Calculated properties

According to r2SCAN meta-GGA, intermetallic Hf$_{2}$Cu$_{3}$Ag (space group P4mm) has a Cu–Cu nearest-neighbor distance of 2.64 angstrom, a shortest Hf–Cu bond length of 2.68 angstrom and a shortest Cu–Ag bond length of 2.71 angstrom.
At the r²SCAN+U level, NaScNp2O8 (space group Cmmm) shows a shortest Np–O bond length of 1.92 angstrom, a shortest Sc–O bond length of 2.11 angstrom and a shortest Na–O bond length of 2.24 angstrom.
At the r2SCAN meta-GGA level, Pm$_{6}$UO$_{12}$ (promethium uranium oxide) (space group R$\bar{3}$) shows a shortest U–O bond length of 2.09 angstrom and a shortest Pm–O bond length of 2.30 angstrom.
According to r²SCAN+rVV10, KAcSnSe3 (space group P21/m) has a shortest Sn–Se bond length of 2.65 angstrom, a shortest Ac–Se bond length of 3.06 angstrom and a shortest K–Se bond length of 3.32 angstrom.